Formula & Space group & Case & Theory & Electron band mass [m0] & lab value \\
\hline
rhombohedral ordered In0.5Al1.5O3 & R3 & under biaxial strain of -1.5% in the (10-10) plane & PBE & 0.36 & - \\
β-tridymite silica & P6_3/mmc & uniaxially strained by +1.2% along [11-20] & LAK & 0.60 & SiO2 (amorphous): electron mass 0.5 m_e (film, tunnelling effective mass, thermally grown thin oxide, Fowler-Nordheim tunnelling) \\